Simulation summary

r2SCAN predicts that Y15Pt16AgP16 [Fmm2] has a B_0 of 134 GPa.